DFT results

r²SCAN+rVV10 predicts that the YVO4(100) (zircon structure)–Ir(001) interface has a metal–substrate distance of 1.91 Å.
r²SCAN+rVV10 predicts that the BeO(10−10) (wurtzite structure)–Al3Sc(111) interface has a metal–substrate distance of 2.40 Å.
r²SCAN+rVV10 gives the Sr-terminated SrHfO3(101) (orthorhombic perovskite structure)–Hf(0001) interface a metal–substrate distance of 2.59 Å.
r²SCAN+rVV10 gives the BaO-terminated BaTiO3(001) (cubic perovskite structure)–Ir(001) interface (remark: the interface didn't stay intact) a metal–substrate distance of 2.54 Å.
r²SCAN+rVV10 gives the LaPO4(010) (monazite structure)–Pb(001) interface a metal–substrate distance of 2.46 Å.
r²SCAN+rVV10 predicts that the MgTiO3(10−14) (ilmenite structure)–Cr(110) interface has a metal–substrate distance of 1.25 Å.
r²SCAN+rVV10 gives the BN(0001) (layered boron nitride structure)–In(101) interface a metal–substrate distance of 3.74 Å.
r²SCAN+rVV10 predicts that the MoO3(100) (molybdite structure)–Ni(111) interface has a metal–substrate distance of 1.70 Å.
r²SCAN+rVV10 predicts that Ni(001) on BaF2(110) (fluorite structure) has a metal–substrate distance of 2.25 Å.
r²SCAN+rVV10 predicts that the TaN-terminated TaN(11−21) (ε-TaN structure)–Al3Sc(111) interface has a metal–substrate distance of 2.11 Å.
r²SCAN+rVV10 predicts that the WSi2(101) (molybdenum disilicide structure)–Ir(001) interface has a metal–substrate distance of 1.73 Å.
r²SCAN+rVV10 predicts that the YF3(010) (β-YF3 structure)–Os(0001) interface has a metal–substrate distance of 2.19 Å.
r²SCAN+rVV10 gives the MgCO3(10−14) (calcite structure)–Ir(111) interface a metal–substrate distance of 2.40 Å.
r²SCAN+rVV10 predicts that Ru(0001) on LaGaO3(120) (orthorhombic perovskite structure) (remark: the interface didn't stay intact) has a metal–substrate distance of 1.40 Å.
r²SCAN+rVV10 gives the W2C(111) (ζ-Fe2N structure)–Al(111) interface a metal–substrate distance of 1.34 Å.
r²SCAN+rVV10 gives the Al-terminated LiAlO2(101) (γ-LiAlO2 structure)–Pt(111) interface a metal–substrate distance of 1.90 Å.
r²SCAN+rVV10 gives the BaF2(110) (fluorite structure)–CuAu(101) interface a metal–substrate distance of 2.20 Å.
r²SCAN+rVV10 gives the LaPO4(001) (monazite structure)–Au(111) interface a metal–substrate distance of 2.20 Å.
r²SCAN+rVV10 predicts that Ag(001) on HfO2(001) (baddeleyite structure) has a metal–substrate distance of 2.03 Å.
r²SCAN+rVV10 predicts that the CaTiO3(100) (orthorhombic perovskite structure)–Pt(111) interface has a metal–substrate distance of 2.04 Å.
r²SCAN+rVV10 gives the BiOCl(001) (matlockite structure)–Pt(111) interface a metal–substrate distance of 2.94 Å.
r²SCAN+rVV10 gives the ZnWO4(010) (wolframite structure)–Rh(111) interface a metal–substrate distance of 2.00 Å.
r²SCAN+rVV10 gives the LiNbO3(11−20) (lithium niobate structure)–Pd(001) interface a metal–substrate distance of 1.90 Å.
r²SCAN+rVV10 gives the ZnGa2O4(001) (spinel structure)–Ir(001) interface a metal–substrate distance of 1.78 Å.
r²SCAN+rVV10 gives the Zr-terminated SrZrO3(010) (orthorhombic perovskite structure)–CuAu(101) interface a metal–substrate distance of 2.18 Å.
r²SCAN+rVV10 gives the La2O3(0001) (A-type sesquioxide structure)–La(111) interface a metal–substrate distance of 2.25 Å.
r²SCAN+rVV10 gives the Bi2O3(010) (bismite structure)–Pt(001) interface a metal–substrate distance of 1.62 Å.
r²SCAN+rVV10 predicts that the HfO2(111) (baddeleyite structure)–Sn(100) interface has a metal–substrate distance of 2.28 Å.
r²SCAN+rVV10 gives the YVO4(110) (zircon structure)–CuPd(110) interface a metal–substrate distance of 1.92 Å.
r²SCAN+rVV10 gives the TaSi2(0001) (C40 structure)–Y(0001) interface a metal–substrate distance of 2.25 Å.
r²SCAN+rVV10 predicts that the In2O3(110) (bixbyite structure)–Pd(111) interface has a metal–substrate distance of 1.99 Å.
r²SCAN+rVV10 gives the SiO2(111) (α-cristobalite structure)–Ir(001) interface a metal–substrate distance of 1.83 Å.